DFT results

Sr2LaYO8 (space group Cm) by LDA → mean density of states in a window of roughly ±0.4 eV centred on EF 0.815 states/eV per atom
La8P3Se5 (space group R-3m), neutral Se vacancy (V_Se) (site 1 of 3), 32-atom cell by r2SCAN → mean density of states in a window of roughly ±0.4 eV centred on EF 0.470 states/eV per atom
TaRu2RhAl2 (space group P4mm), neutral Rh vacancy (site 2 of 2), 48-atom cell by r2SCAN → mean density of states in a window of roughly ±0.4 eV centred on EF 0.564 states/eV per atom
Mn2CoGe (space group P4/mmm), As substitutional on Ge (As_Ge), 1 in 8 by r2SCAN → mean density of states in a window of roughly ±0.4 eV centred on EF 0.611 states/eV per atom, degree of spin polarisation around EF -21.32 %, M_tot per cell 55.4 μB, maximum local spin moment 2.844 μB
PdAgTl2Cl6 (space group Fm-3m), neutral Ag vacancy (V_Ag), 40-atom cell by PBEsol (remark: doubtful) → mean density of states in a window of roughly ±0.4 eV centred on EF 0.204 states/eV per atom
L12 TaIr3, Pd substitutional on Ir (Pd_Ir), 1 in 24 by HSE12s → mean density of states in a window of roughly ±0.4 eV centred on EF 0.248 states/eV per atom
Ga2Al3N4P (space group R3m) by LDA → mean density of states in a window of roughly ±0.4 eV centred on EF 0.078 states/eV per atom
Mo2GaC MAX phase (space group P6_3/mmc), Cl substitutional on C (Cl_C), 1 in 8 by BEEF-vdW → mean density of states in a window of roughly ±0.4 eV centred on EF 0.574 states/eV per atom
Mg6CoSn2 (space group P-62m), Au substitutional on Mg (Au_Mg) (13-fold site), 1 in 18 by EV93 → mean density of states in a window of roughly ±0.4 eV centred on EF 0.454 states/eV per atom
Cr3Ir (space group Pm-3n) by r2SCAN → mean density of states in a window of roughly ±0.4 eV centred on EF 1.315 states/eV per atom
Hf5W (space group Cmmm) by r2SCAN+SOC → mean density of states in a window of roughly ±0.4 eV centred on EF 1.024 states/eV per atom
CaZn (space group P6_3/mmc) by optPBE-vdW (remark: doubtful: it relaxed to a cell whose proportions differ from the given one's by over 8%) → mean density of states in a window of roughly ±0.4 eV centred on EF 0.772 states/eV per atom